Within r²SCAN+rVV10, the reaction AlMe3 → AlMe2* + Me* (AlMe3 = trimethylaluminium) at a full inhibitor layer of bis(dimethylamino)dimethylsilane (bound by SiMe2(NMe2)2 → SiC4H12N* + C2H6N*; 1.3 per nm²) on bare W(110) surface (in-plane cell area 1.48 nm²) (remark: not checked against measurements; the top may be a constrained point on the way into the layer) is found to have a transition-state energy (relative to the separated reactants) of -0.11 eV.
The reaction Mo(PhEt)2 → Mo(PhEt)* + PhEt* (Mo(PhEt)2 = bis(ethylbenzene)molybdenum) on bare Mo(110) surface (in-plane cell area 1.12 nm²) was studied in optB88-vdW//r²SCAN+rVV10 (remark: r2SCAN+rVV10 missed its lab check on barriers; a higher saddle may lie on the way; a structure isn't fully relaxed; crowded by its periodic images; the saddle may be that of another motion), where its transition-state energy (relative to the separated reactants) equals -2.93 eV.